Computed values

Ba2Li2Mn6OP4Se2 in I4/mmm, tetragonal, (001)-oriented surface by DFT (r2SCAN) → surface energy 0.82 J/m2
MoNSc2 in P4mm, tetragonal by DFT (r2SCAN) → mass density 5.39 g cm⁻³, energy relative to competing phases 30 meV atom⁻¹, E_coh 5.69 eV per atom, DOS(E_F) 0.42 per eV per atom
As2BaTi in R-3m, rhombohedral by DFT (r2SCAN) → mass density 5.59 g cm⁻³, energy relative to competing phases 127 meV atom⁻¹, E_coh 4.19 eV per atom, DOS(E_F) 0.21 per eV per atom
AcBi2Na3Se6 in C2/m, monoclinic by r2SCAN+rVV10 → mass density 5.96 g cm⁻³, energy relative to competing phases 1 meV atom⁻¹, E_coh 3.62 eV per atom
SiTi2Zn3 in Pmma, orthorhombic by DFT (r2SCAN) (remark: the magnetic order is undecided) → maximum magnetic moment on an individual atom 0.33 Bohr magnetons, volume magnetization μ_0M 0.00 T, absolute DOS spin polarization at E_F 0.00 %, energy by which FM order is favored over the best competing order -1 meV per magnetic atom
O3SiV in C2/c, monoclinic, double counting: following, bands: r2scan, kelvin: 600 by r2SCAN+DMFT at 600 K → relative DMFT spectral weight of the magnetic ions at the poorer gap edge (taken as 0 for no gap or a gap set by a wide band) 0.00 %
Co2InPr2 in I4_1/amd, tetragonal by DFT (r2SCAN) → V/N 23.2 Å³ per atom
Ta4MnFe2Co3Si2 in Amm2 by DFT (r2SCAN) → V/N 12.9 Å³ per atom
BaTmCuFeO5 in P4mm by r2SCAN+U (remark: 4f levels left out) → computed smallest direct gap 1.34 eV
Al2BaO5Pd in I2_12_12_1, orthorhombic by DFT (r2SCAN) → V/N 14.3 Å³ per atom
Cu3FeGa2O9Rh2 in P-6m2, hexagonal by r2SCAN+U → formation enthalpy -1.31 eV per atom
MnO6Sr4 in R-3c, rhombohedral by r2SCAN+U → V/N 14.4 Å³ per atom
FeIn2Li2O5 in Cm, monoclinic by r2SCAN+U (remark: the magnetic order is undecided) → maximum magnetic moment on an individual atom 3.46 Bohr magnetons, volume magnetization μ_0M 0.00 T, energy by which FM order is favored over the best competing order -1 meV per magnetic atom
CdK4P2 in R-3m, rhombohedral by HSE06, on r2SCAN's cells → rate of change of the HSE06 band gap with pressure 127 meV per GPa, volume deformation potential a_V of the HSE06 gap -2.25 eV
MoNiO6Ti in P-31c, trigonal by r2SCAN+U → formation enthalpy -2.17 eV per atom
SSeTl2 in P4/mbm, tetragonal, (110)-oriented surface by r2SCAN+rVV10 (remark: may be polar) → surface energy 0.57 J/m2
Mn2CuGa in I4/mmm by r2SCAN, by a search for non-collinear orders → total magnetic moment allowing for noncollinear order 4.66 μB per formula unit
Hg2O7Ru2 pyrochlore by hybrid DFT (HSE06) → computed electronic band gap 1.07 eV
Bi2GeS5 in Pbca by r2SCAN+rVV10 → computed smallest direct gap 1.76 eV
Ag4NiTe4 in P-1, triclinic by r2SCAN+rVV10 → formation enthalpy -0.08 eV per atom
Se7WZr2 in P1, triclinic by r2SCAN+rVV10 → V/N 23.2 Å³ per atom
PdS2O7 (palladium(II) disulfate) in P-4n2, tetragonal by vdW-DF-cx → total magnetic moment per atom 0.00 μB per atom
N8Nb5V2 in Cmcm, orthorhombic by DFT (r2SCAN) (remark: the magnetic order is undecided) → maximum magnetic moment on an individual atom 1.27 Bohr magnetons, volume magnetization μ_0M 0.23 T, absolute DOS spin polarization at E_F 89 %, energy by which FM order is favored over the best competing order 2.3 meV per magnetic atom
As2GeS5 in P2/c, monoclinic by r2SCAN+rVV10 → computed electronic band gap 2.15 eV